## amorphous In-Ga-Zn oxide (In:Ga:Zn = 2:1:2), O atom (bonded to 2 In and 1 Ga; 3.04 Å from the defect) at an O vacancy holding two H (charge +2; as one H on metal and a hydroxyl; the missing O was bonded to 3 In and 1 Zn; nearest metals Zn at 1.9 Å, In at 2.1 Å, In at 2.2 Å, Ga at 3.7 Å and In at 3.8 Å)
r²SCAN results
remark: such values missed their lab check; a learned potential made the glass
¹⁷O quadrupole coupling constant (C_Q): 2.51 MHz
quadrupole asymmetry parameter η: 0.88

## amorphous In-Zn-O with In:Zn = 1:2, O atom (bonded to 1 In and 3 Zn at 1.96 to 2.20 Å), quenched, defect-free, sample ID 6
LAK on r²SCAN geometries results
remark: such values missed their lab check; a learned potential made the glass
¹⁷O quadrupole coupling constant (C_Q): -2.10 MHz

## amorphous indium tungsten oxide (In:W = 14:1 in atomic ratio) with interstitial hydrogen
DD-PBE0 results
remark: a learned potential made the glass; not checked against measurements; single trapped electrons weren't searched, and may be lower in hybrids; some of its traps are shallow in r2SCAN, and may ionise in a larger cell
σ[ε(+1/-1)], site-to-site: 0.17 eV
site-to-site standard deviation of the +1/-1 thermodynamic transition level, allowing any energy-lowering hop in each charge state: 0.15 eV

## the reactant complex of the gas-phase ligand exchange IrHF5 + BH3 → IrH2F4 + BH2F, quartet
PBE0-D3(BJ)//ωB97X-D3(BJ) results
remark: not checked against measurements; strong spin-orbit coupling is left out
enthalpy change from the free reactants at 298 K: -122.0 kJ mol⁻¹

## reactant complex of the gas-phase protolysis Ni(tmeda)Cl2 + HN(CH3)2 → Ni(N(CH3)2)(tmeda)Cl + HCl, triplet; tmeda: tetramethylethylenediamine
r²SCAN-D4//ωB97X-D3(BJ) (ωB97X-V for some structures) results
remark: not checked against measurements
enthalpy change from the free reactants at 298 K: -74.6 kJ mol⁻¹

## zinc oxide, copper incorporated on the zinc sublattice neighboring lithium incorporated on the zinc sublattice, charge -1, spin 1/2, about Cs symmetry, nucleus: Cu with 4 O at 1.86 to 2.02 Å, part of the defect and with the most spin
PBEsol on HSE06 geometries results
N↑ − N↓ in the atom's Voronoi cell: 0.590 electrons

## amorphous In2O3, O atom (bonded to 3 In; 2.85 Å from the defect) at interstitial H (charge -1; as a hydroxyl; nearest metals In at 2.5 Å, In at 2.6 Å, In at 2.6 Å, In at 2.7 Å and In at 3.0 Å)
HSE06 on r²SCAN geometries results
remark: such values missed their lab check; a learned potential made the glass; it may ionize in a larger cell; metals trap two of the electrons, and in HSE06 such forms are almost never as stable as charge +1; includes a lasting rearrangement of the glass; the sign means little, as η is near 1
¹⁷O quadrupole coupling constant (C_Q): 4.21 MHz

## O diffusion toward the bulk at the N-terminated (10-11) face of ε-phase TaN, 4.8 O/nm² (4/cell), weakest-bound adatom, surface → subsurface (≤ 2.15 Å deep), most stable site of each, rest on the surface
r²SCAN+rVV10 + harmonic transition-state theory on rescaled rev-vdW-DF2 geometries and vibrations results
remark: not checked against measurements; the saddle leads to a state with a displaced host atom; the saddle leads to a state with another adatom moved
log10 k (k in s⁻¹) at 200 °C: -22.4
log10 k (k in s⁻¹) at 300 °C: -16.2
log10 k (k in s⁻¹) at 400 °C: -11.9

## CuCl(110) slab, reaction Cu(NMe3)* + Cl* → Cu vacancy + CuCl(NMe3)(g) at a top Cu atom (originally bonded to 3 Cl), A = 1.60 nm² per surface cell
r²SCAN+rVV10 results
remark: not checked against measurements; the whole slab distorted, so it may not be the real surface
energy to desorb the etch product: 1.91 eV

## diamond cubic Si (Fd-3m), C on Si's site next to interstitial Na, net spin 0 μB at charge +1 and 1 μB at charge 0
DD-r²SCAN results
remark: a lower electronic state was found; one charge is never the lowest (negative U); the pair isn't bound at some charges; from an extrapolated curve; such values missed their lab check
Franck–Condon energy EFC in final charge state 0, from the ground-state geometry of initial charge state +1: 0.50 eV

## reaction SiH3Cl* → SiH3* + Cl* on Si-terminated IrSi(011) (axes b < a < c) precovered with 2.5 CH2CHCH2 per nm², lateral cell area: 1.57 nm²
harmonic transition-state theory on optB88-vdW//rev-vdW-DF2 results
remark: the same calculation in rev-vdW-DF2 missed its lab check on clean surfaces' barriers; the saddle has no imaginary mode on a rigid slab; the layer rearranges into a higher form than its reference, and a lower one may exist; the saddle is mainly another motion than the bond's breaking; further bonds break past the saddle
log10 k_fwd (s⁻¹) at 200 °C: 5.8
log10 k_fwd (s⁻¹) at 300 °C: 6.8
log10 k_fwd (s⁻¹) at 400 °C: 7.5
base-10 logarithm of the per-site reverse rate constant in s⁻¹ at 300 °C and unit coverages: -4.6
log10 γ (reaction probability per gas-phase collision with the surface, no blocking by the layer, 300 °C): -5.2

## Co(0001) surface, no adsorbates or surface termination groups, reaction AlMe2(OiPr) → AlMe(OiPr)* + Me* (dissociative adsorption), lateral cell area of 0.84 nm²
r²SCAN+rVV10 results
remark: the saddle covers only a later part of the step
zero-point-energy correction to the energy barrier from the initial state of the path: 0.00 eV
zero-point energy correction to the transition-state energy relative to the separated reactants: -0.02 eV